Simulation summary

DFT-HSE06 predicts that lithium metaarsenate [R3c] has a magnetic moment of 0.00 μB per atom.

r2SCAN+rVV10 gives Ca3MgTe4 [P4/mmm] a magnetic moment of 0.00 μB per atom.

r2SCAN+rVV10 gives CuHg2BS4 [I-42m] a magnetic moment of 0.00 μB per atom.

DFT-r2SCAN gives ScP3O9 [Cc] a magnetic moment of 0.00 μB per atom.

DFT-r2SCAN predicts that LaNi9Si2 [I41/amd] has a magnetic moment of 0.00 μB per atom.

r2SCAN+rVV10 gives U3NbC4 [P2/c] a magnetic moment of 0.00 μB per atom.

DFT-r2SCAN predicts that La3Ir2O10 [C2/m] has a magnetic moment of 0.00 μB per atom.

HSEsol predicts that BiZn2VO6 [P-1] has a magnetic moment of 0.00 μB per atom.

r2SCAN+rVV10 gives lithium zinc germanate [Pc] a magnetic moment of 0.00 μB per atom.

DFT-r2SCAN predicts that ZrFeGe2 [Pbam] has a magnetic moment of 0.00 μB per atom.

DFT-r2SCAN gives Zr4BN2 [Cmcm] a magnetic moment of 0.00 μB per atom.

r2SCAN+rVV10 gives antiperovskite La3AlN a magnetic moment of 0.00 μB per atom.

r2SCANh predicts that Zn31SnO16S16 [C2] has a magnetic moment of 0.00 μB per atom.

DFT-r2SCAN predicts that Mg2TaN3 [Cmc21] has a magnetic moment of 0.00 μB per atom.

r2SCAN+rVV10 gives Sr2NbMoO6 [C2/m] a magnetic moment of 0.00 μB per atom.

r2SCAN+rVV10 gives Bi2MgO5 [Pbca] a magnetic moment of 0.00 μB per atom.

DFT-r2SCAN gives ScNi4Sn [F-43m] a magnetic moment of 0.00 μB per atom.

DFT-r2SCAN predicts that zirconium mononitride [P63/mmc] has a magnetic moment of 0.00 μB per atom.

r2SCAN+rVV10 gives YGa6 [P4/nbm] a magnetic moment of 0.00 μB per atom.

DFT-r2SCAN gives half-Heusler MnIrSb (remark: the magnetic order is undecided) a magnetic moment of 1.15 μB per atom. When MnIrSb (F-43m) is measured, the saturation moment per atom is 1.27 μB (C1_b half-Heusler).

DFT-r2SCAN predicts that Cu3BS4 [I-42m] has a magnetic moment of 0.00 μB per atom.

DFT-r2SCAN gives Zr4Cu3As8 [P-42m] a magnetic moment of 0.00 μB per atom.

r2SCAN+rVV10 predicts that Sr2ZnTeO6 [C2/m] has a magnetic moment of 0.00 μB per atom.

DFT-r2SCAN predicts that NbO(AsO4) [P4/n] has a magnetic moment of 0.00 μB per atom.